DFT results

At the harmonic transition-state theory on RPBE//rev-vdW-DF2 level, *AlH$_{2}$F → *AlH$_{2}$ + *F over Mo(110) shows a log10 of the forward rate constant in s⁻¹ (200 °C) of 0.0, a log10 of the forward rate constant in s⁻¹ (300 °C) of 2.2, a log10 of the forward rate constant in s⁻¹ (400 °C) of 3.8, a log10 of the backward rate constant in s⁻¹ (300 °C, per site at unit coverages) of 10.2 and a log10 of the reaction probability per collision from the gas (300 °C) of 0.0.
According to harmonic transition-state theory on rev-vdW-DF2, Al* + TaBr$_{5}$* → AlBr* + TaBr$_{4}$* on Al-terminated Al$_{3}$Ta(110) (remark: this method missed its lab check on barriers; the saddle has no imaginary mode on a rigid slab; a lower path, on which other bonds change too, may exist; further bonds break past the saddle) has a log10 of the forward rate constant in s⁻¹ (200 °C, per site at unit coverages) of 6.2, a log10 of the forward rate constant in s⁻¹ (300 °C, per site at unit coverages) of 7.3 and a log10 of the forward rate constant in s⁻¹ (400 °C, per site at unit coverages) of 8.1.
At the harmonic transition-state theory on r2SCAN+rVV10//rev-vdW-DF2 level, the reaction CH3CHCHCH2* → CH2CHCHCH2* + H* on Ir(111) (remark: the same calculation in rev-vdW-DF2 missed its lab check on barriers) shows a log10 of the forward rate constant in s⁻¹ (200 °C) of 7.8, a log10 of the forward rate constant in s⁻¹ (300 °C) of 8.6, a log10 of the forward rate constant in s⁻¹ (400 °C) of 9.2 and a log10 of the backward rate constant in s⁻¹ (300 °C, per site at unit coverages) of 5.8.
According to harmonic transition-state theory on rev-vdW-DF2, N$_{2}$H$_{4}$* + O* → NH$_{2}$NH* + OH* on Ru(0001) (5.9 O/nm² precoverage) (1.02 nm² cell) (remark: this method missed its lab check on clean surfaces' barriers; a lower minimum lies just before the saddle) has a log10 of the forward rate constant in s⁻¹ (200 °C, per site at unit coverages) of 10.6, a log10 of the forward rate constant in s⁻¹ (300 °C, per site at unit coverages) of 10.9 and a log10 of the forward rate constant in s⁻¹ (400 °C, per site at unit coverages) of 11.0.
According to harmonic transition-state theory on r2SCAN+rVV10//rev-vdW-DF2, the dissociation of adsorbed TiCl$_{4}$ into adsorbed TiCl$_{3}$ and Cl on the Si-terminated (111) surface of C54-phase TiSi$_{2}$ with 8.8 preadsorbed Si atoms per nm² (1.36 nm² cell) (remark: the same calculation in rev-vdW-DF2 missed its lab check on clean surfaces' barriers; may be too fast, as any rise to the separated fragments isn't counted) has a log10 of the forward rate constant in s⁻¹ (200 °C) of 8.8, a log10 of the forward rate constant in s⁻¹ (300 °C) of 9.4, a log10 of the forward rate constant in s⁻¹ (400 °C) of 9.7 and a log10 of the reaction probability per collision from the gas (300 °C) of -2.2.
At the harmonic transition-state theory on rev-vdW-DF2 level, the reaction SiCl$_{2}$N(CH$_{3}$)$_{2}$* → N(CH$_{3}$)$_{2}$* + SiCl$_{2}$* on Ni-terminated δ-Ni$_{2}$Si(100) (axes b < a < c) (remark: this method missed its lab check on barriers) shows a log10 of the forward rate constant in s⁻¹ (200 °C) of 2.2, a log10 of the forward rate constant in s⁻¹ (300 °C) of 4.2, a log10 of the forward rate constant in s⁻¹ (400 °C) of 5.6 and a log10 of the backward rate constant in s⁻¹ (300 °C, per site at unit coverages) of 6.7.
According to harmonic transition-state theory on RPBE//rev-vdW-DF2, the dissociation of adsorbed CHCC into adsorbed CH and C2 on the Si-terminated NiSi$_{2}$(111) surface (remark: the surface itself rearranges; a much lower path may exist) has a log10 of the forward rate constant in s⁻¹ (200 °C) of -8.3, a log10 of the forward rate constant in s⁻¹ (300 °C) of -4.6, a log10 of the forward rate constant in s⁻¹ (400 °C) of -2.0 and a log10 of the backward rate constant in s⁻¹ (300 °C, per site at unit coverages) of 4.1.
According to harmonic transition-state theory on r2SCAN+rVV10//rev-vdW-DF2, the reaction HCl* → Cl* + H* on Si-terminated Mo3Si(110) (remark: the same calculation in rev-vdW-DF2 missed its lab check on barriers; the saddle is mainly another motion than the bond's breaking) has a log10 of the forward rate constant in s⁻¹ (200 °C) of 12.7, a log10 of the forward rate constant in s⁻¹ (300 °C) of 12.8, a log10 of the forward rate constant in s⁻¹ (400 °C) of 12.8, a log10 of the backward rate constant in s⁻¹ (300 °C, per site at unit coverages) of 6.1 and a log10 of the reaction probability per collision from the gas (300 °C) of 0.0.
According to harmonic transition-state theory on optB88-vdW//rev-vdW-DF2, splitting of CF$_{3}$CO* into co-products CF$_{3}$* and CO* on the (111) face of rhodium (remark: the same calculation in rev-vdW-DF2 missed its lab check on barriers) has a log10 of the forward rate constant in s⁻¹ (200 °C) of -0.9, a log10 of the forward rate constant in s⁻¹ (300 °C) of 1.6, a log10 of the forward rate constant in s⁻¹ (400 °C) of 3.4 and a log10 of the backward rate constant in s⁻¹ (300 °C, per site at unit coverages) of -7.7.
According to harmonic transition-state theory on RPBE//rev-vdW-DF2, Co(CH$_{2}$CHCH)(a) → Co(a) + CH$_{2}$CHCH(a) on the (0001) face of cobalt (remark: the saddle has no imaginary mode on a rigid slab) has a log10 of the forward rate constant in s⁻¹ (200 °C) of 11.6, a log10 of the forward rate constant in s⁻¹ (300 °C) of 11.8, a log10 of the forward rate constant in s⁻¹ (400 °C) of 11.9 and a log10 of the backward rate constant in s⁻¹ (300 °C, per site at unit coverages) of 10.9.
According to harmonic transition-state theory on rev-vdW-DF2, the reaction MoO(OH)Cl2* → MoO2Cl2* + H* on Si-terminated tetragonal MoSi2(112) (remark: this method missed its lab check on barriers) has a log10 of the forward rate constant in s⁻¹ (200 °C) of 1.1, a log10 of the forward rate constant in s⁻¹ (300 °C) of 3.2, a log10 of the forward rate constant in s⁻¹ (400 °C) of 4.7 and a log10 of the backward rate constant in s⁻¹ (300 °C, per site at unit coverages) of 0.3.
According to harmonic transition-state theory on rev-vdW-DF2, the reaction NbCp2* → Nb(cyclo[CCHCHCHCH])(Cp)* + H* on Si-terminated NbSi2(10-12) (remark: this method missed its lab check on barriers) has a log10 of the forward rate constant in s⁻¹ (200 °C) of 11.6, a log10 of the forward rate constant in s⁻¹ (300 °C) of 11.9, a log10 of the forward rate constant in s⁻¹ (400 °C) of 12.2 and a log10 of the backward rate constant in s⁻¹ (300 °C, per site at unit coverages) of 4.2.
According to harmonic transition-state theory on RPBE//rev-vdW-DF2, AlH$_{3}$(N(CH$_{3}$)$_{3}$)* → AlH$_{2}$(N(CH$_{3}$)$_{3}$)* + H* on Al/Ir-terminated IrAl(110) (remark: it probably has a faster way to split) has a log10 of the forward rate constant in s⁻¹ (200 °C) of 12.0, a log10 of the forward rate constant in s⁻¹ (300 °C) of 12.2, a log10 of the forward rate constant in s⁻¹ (400 °C) of 12.3 and a log10 of the reaction probability per collision from the gas (300 °C) of 0.0.
At the harmonic transition-state theory on optB88-vdW//rev-vdW-DF2 level, the reaction Al(N(CH3)2)2(Cp)* → Al(N(CH3)2)(Cp)* + N(CH3)2* on Al-terminated γ-TiAl(110) (remark: the same calculation in rev-vdW-DF2 missed its lab check on barriers) shows a log10 of the forward rate constant in s⁻¹ (200 °C) of 9.2, a log10 of the forward rate constant in s⁻¹ (300 °C) of 9.9, a log10 of the forward rate constant in s⁻¹ (400 °C) of 10.4, a log10 of the backward rate constant in s⁻¹ (300 °C, per site at unit coverages) of 6.1 and a log10 of the reaction probability per collision from the gas (300 °C) of 0.0.
According to harmonic transition-state theory on optB88-vdW//rev-vdW-DF2, the reaction cyclo[CH2CH2CH2CH2CH2CH2CHCH]* → cyclo[CH2CH2CH2CHCH2CH2CHCH]* + H* on Si-terminated PtSi(011) (axes b < a < c) (remark: the same calculation in rev-vdW-DF2 missed its lab check on barriers) has a log10 of the forward rate constant in s⁻¹ (200 °C) of -10.3, a log10 of the forward rate constant in s⁻¹ (300 °C) of -6.3, a log10 of the forward rate constant in s⁻¹ (400 °C) of -3.4, a log10 of the backward rate constant in s⁻¹ (300 °C, per site at unit coverages) of -8.0 and a log10 of the reaction probability per collision from the gas (300 °C) of -8.7.
At the harmonic transition-state theory on r2SCAN+rVV10//rev-vdW-DF2 level, cyclo[CH$_{2}$CHCHCH$_{2}$CHCHCHCH](ads) + O(ads) → cyclo[CH$_{2}$CHCHCHCHCHCHCH](ads) + OH(ads) on Cu(111) (remark: the same calculation in rev-vdW-DF2 missed its lab check on barriers) shows a log10 of the forward rate constant in s⁻¹ (200 °C, per site at unit coverages) of 9.4, a log10 of the forward rate constant in s⁻¹ (300 °C, per site at unit coverages) of 10.0, a log10 of the forward rate constant in s⁻¹ (400 °C, per site at unit coverages) of 10.5 and a log10 of the backward rate constant in s⁻¹ (300 °C, per site at unit coverages) of 2.2.
According to harmonic transition-state theory on optB88-vdW//rev-vdW-DF2, CCCC(CF$_{2}$)O(a) → CCCC(CF)O(a) + F(a) on the Al-terminated (001) face of θ-CuAl$_{2}$ (remark: the same calculation in rev-vdW-DF2 missed its lab check on barriers) has a log10 of the forward rate constant in s⁻¹ (200 °C) of 9.3, a log10 of the forward rate constant in s⁻¹ (300 °C) of 9.9 and a log10 of the forward rate constant in s⁻¹ (400 °C) of 10.4.
According to harmonic transition-state theory on optB88-vdW//rev-vdW-DF2, the reaction CH2C(C)CH2* → CH2C(C)CH* + H* on Al-terminated RuAl(100) precovered with 1.9 tmm per nm² (1.07 nm² cell, tmm: trimethylenemethane) (remark: the same calculation in rev-vdW-DF2 missed its lab check on clean surfaces' barriers) has a log10 of the forward rate constant in s⁻¹ (200 °C) of -5.1, a log10 of the forward rate constant in s⁻¹ (300 °C) of -1.9, a log10 of the forward rate constant in s⁻¹ (400 °C) of 0.3 and a log10 of the backward rate constant in s⁻¹ (300 °C, per site at unit coverages) of 8.6.
At the harmonic transition-state theory on r2SCAN+rVV10//rev-vdW-DF2 level, the dissociation step *CHCC → *CHC + *C on the (111) facet of Al$_{3}$Sc terminated by both Al and Sc (remark: the same calculation in rev-vdW-DF2 missed its lab check on barriers; a much lower path may exist) shows a log10 of the forward rate constant in s⁻¹ (200 °C) of 0.5, a log10 of the forward rate constant in s⁻¹ (300 °C) of 2.6 and a log10 of the forward rate constant in s⁻¹ (400 °C) of 4.2.
According to harmonic transition-state theory on RPBE//rev-vdW-DF2, the dissociation of adsorbed CH$_{3}$CH into adsorbed CH$_{3}$ and CH on Si-terminated ZrSi$_{2}$(021) (lattice parameters c < a < b) has a log10 of the forward rate constant in s⁻¹ (200 °C) of -8.4, a log10 of the forward rate constant in s⁻¹ (300 °C) of -4.7, a log10 of the forward rate constant in s⁻¹ (400 °C) of -2.0 and a log10 of the backward rate constant in s⁻¹ (300 °C, per site at unit coverages) of -11.5.
At the harmonic transition-state theory on RPBE//rev-vdW-DF2 level, the reaction TiBr4* + AlCl3* → AlBrCl3* + TiBr3* on Al-terminated Al3Ti(110) (remark: the program warned about an electronic state; close to its periodic image, so may depend on the cell's size) shows a log10 of the forward rate constant in s⁻¹ (200 °C, per site at unit coverages) of 1.2, a log10 of the forward rate constant in s⁻¹ (300 °C, per site at unit coverages) of 3.3, a log10 of the forward rate constant in s⁻¹ (400 °C, per site at unit coverages) of 4.7 and a log10 of the backward rate constant in s⁻¹ (300 °C, per site at unit coverages) of 7.9.
At the harmonic transition-state theory on r2SCAN+rVV10//rev-vdW-DF2 level, the surface reaction OH(ads) → H(ads) + O(ads) on Al/Co-terminated CoAl(110) (remark: the same calculation in rev-vdW-DF2 missed its lab check on barriers; the slab's lower magnetic state isn't used) shows a log10 of the forward rate constant in s⁻¹ (200 °C) of 4.2, a log10 of the forward rate constant in s⁻¹ (300 °C) of 5.8, a log10 of the forward rate constant in s⁻¹ (400 °C) of 6.9 and a log10 of the backward rate constant in s⁻¹ (300 °C, per site at unit coverages) of -0.5.